At the DFT-r2SCAN level, Mn₄NiTe₂ (space group I4/mcm, #140) shows a ρ of 6.54 g/cm^3, an energy above the convex hull of competing phases of 149 meV per atom, a cohesive energy of the solid of 3.44 eV atom⁻¹ and a D(E_F) of 0.16 per eV per atom.
At the r²SCAN+rVV10 level, PbSn₃Te₄ (space group Pm3̄m, #221) shows a ρ of 6.83 g/cm^3, an energy above the convex hull of competing phases of 6 meV per atom and a cohesive energy of the solid of 3.24 eV atom⁻¹.
According to r²SCAN+rVV10, InGa2AsSe3 (space group Pmm2) has a ρ of 5.19 g/cm^3, an energy above the convex hull of competing phases of 47 meV per atom and a cohesive energy of the solid of 3.41 eV atom⁻¹.
At the HSEsol level, LiMg7Hg23BS32 (space group P1) shows a ρ of 6.39 g/cm^3 and an energy above the convex hull of competing phases of 36 meV per atom.
At the DFT-r2SCAN level, GaAl2Ge2As3 (space group R3m) shows a ρ of 4.47 g/cm^3, an energy above the convex hull of competing phases of 26 meV per atom and a cohesive energy of the solid of 3.70 eV atom⁻¹.
According to DFT-r2SCAN, AlBe₃N₃ (space group R3m, #160) has a ρ of 3.16 g/cm^3, an energy above the convex hull of competing phases of 89 meV per atom and a cohesive energy of the solid of 5.43 eV atom⁻¹.
According to DFT-r2SCAN, B₁₀Ni₉Pd₂ (space group Pm3̄m, #221) has a ρ of 7.41 g/cm^3, an energy above the convex hull of competing phases of 87 meV per atom, a cohesive energy of the solid of 5.50 eV atom⁻¹ and a D(E_F) of 0.44 per eV per atom.
According to r²SCAN+rVV10, NdAl3C3 (space group R3m) has a ρ of 4.70 g/cm^3 and an energy above the convex hull of competing phases of 28 meV per atom.